At the r2SCAN level, trigonal RhLaSbO6 in No. 149 shows an energy above hull of 41 meV/atom, a cohesive energy of 5.22 eV/atom, a density of 6.14 g/cm³ and a formation energy with spin-orbit coupling of -1.995 eV/atom.
At the r²SCAN+rVV10 level, monoclinic CuTe2Cl in No. 14 shows a mean Bader charge (Cu) of 0.45 e, a mean Bader charge (Te) of 0.11 e and a mean Bader charge (Cl) of -0.66 e.
According to r2SCAN, rhombohedral Zn17MgSc in No. 160 has a reflectance (450 nm) of 73 %, a reflectance (550 nm) of 69 %, a reflectance (633 nm) of 65 % and a reflectance (650 nm) of 64 %.
At the r2SCAN level, orthorhombic CuSrBaSi3 in No. 69 shows a quadrupole coupling size (Sr) of 13.2 MHz, a highest NQR line (Sr) of 2.20 MHz, a field gradient Vzz (Cu) of 7.00 ×10²¹ V/m², a field gradient's asymmetry (Cu) of 0.09, a quadrupole coupling size (Cu) of 37.3 MHz and a highest NQR line (Cu) of 18.7 MHz.
At the r2SCAN level, tetragonal Ga6HfSc in No. 123 shows a shear modulus of 34.9 GPa, a Young's modulus of 93.3 GPa, a Poisson ratio of 0.34, a density of 7.92 g/cm³, a hydrostatic bulk modulus of 94.5 GPa and a universal anisotropy index of 0.17.
According to r²SCAN+U+rVV10, orthorhombic Cu4CsCl7 in No. 31 has a volume of 23.7 Å³/atom.
According to r2SCAN, orthorhombic Ga3Mg5 in No. 69 has a width of hyperbolic range of 0.00 eV and a mean interband ε2 from 800 to 2500 nm of 53.
At the HSE06 level, tetragonal AuRb4O4 in No. 87 shows a sizes of the largest moments within atomic spheres (Au) of 0.26 μB and a sizes of the largest moments within atomic spheres (O) of 0.15 μB.
According to r2SCAN, Cu2ZrTeS2 in C2/m has an elastic constant (C46) of 1.5 GPa.
At the r2SCAN level, orthorhombic Ni8La2P in No. 38 shows a bulk modulus of 142 GPa.
According to r2SCAN, tetragonal Zn4AgCa5 in No. 123 has a states at the Fermi level of 0.64 per eV per atom.
According to r²SCAN+rVV10, monoclinic C4H14O8P2Zn in No. 15 has an electrons per atom (filled shells, Zn 3d) of 9.9, a band centre from the valence band top (filled shells, Zn 3d) of -3.51 eV, an electrons per atom (filled shells, H 1s) of 0.6, a band centre from the valence band top (filled shells, H 1s) of -4.60 eV, an electrons per atom (filled shells, C 2p) of 3.3 and a band centre from the valence band top (filled shells, C 2p) of -3.24 eV.
According to r2SCAN, trigonal GaPdCsF6 in No. 149 has a net magnetic moment of 0.00 μB/atom.
At the r2SCAN level, Cr3Pd12Al in P4/mmm shows a largest spin moment within a sphere of 3.45 μB.
At the r²SCAN+rVV10 level, hexagonal BiBa3N in No. 194 shows a bulk over shear modulus of 1.74, a longitudinal sound speed of 2.86 km/s, a transverse sound speed of 1.63 km/s, a mean sound speed of 1.82 km/s, a Debye temperature of 168 K and a minimum lattice thermal conductivity of 0.33 W/(m K).
At the r2SCAN level, monoclinic YCe5N6 in No. 12 shows an electrons per atom (filled shells, N 2p) of 3.9 and a band centre from the Fermi level (filled shells, N 2p) of -2.92 eV.
At the r2SCAN level, orthorhombic NiYGe2 in No. 63 shows a reflectance (450 nm) of 48 %, a reflectance (550 nm) of 47 %, a reflectance (633 nm) of 49 % and a reflectance (650 nm) of 50 %.
At the r²SCAN+rVV10 level, Cs5I4Cl in Immm shows a mean Bader charge (Cs) of 0.82 e, a mean Bader charge (I) of -0.81 e and a mean Bader charge (Cl) of -0.87 e.
At the r²SCAN+U level, monoclinic MoMg2Na3O6 in No. 12 shows an electrons per atom (filled shells, Mo 4d) of 3.5, a band centre from the valence band top (filled shells, Mo 4d) of -4.77 eV, an electrons per atom (filled shells, O 2p) of 5.2 and a band centre from the valence band top (filled shells, O 2p) of -3.26 eV.
According to r²SCAN+rVV10, orthorhombic Ag2BaSiSe4 in No. 23 has an elastic constant (C44) of 15.1 GPa, an elastic constant (C55) of 16.6 GPa and an elastic constant (C66) of 25.1 GPa.
At the r²SCAN+rVV10 level, trigonal Sr2RaTe3 in No. 164 shows a mean Bader charge (Ra) of 1.43 e, a mean Bader charge (Sr) of 1.49 e and a mean Bader charge (Te) of -1.47 e.
According to r2SCAN, Ca2Pt2Zn3 in C2/m has an elastic constant (C44) of 53.1 GPa, an elastic constant (C55) of 31.4 GPa, an elastic constant (C66) of 28.7 GPa, an elastic constant (C15) of 4.3 GPa, an elastic constant (C25) of 10.8 GPa and an elastic constant (C35) of 17.0 GPa.
At the r²SCAN+rVV10 level, 4H-NbSe2 shows a reflectance (450 nm) of 40 %, a reflectance (550 nm) of 35 %, a reflectance (633 nm) of 32 % and a reflectance (650 nm) of 32 %.
According to r2SCAN, tetragonal AgTiHf in No. 129 has a volume of 18.7 Å³/atom.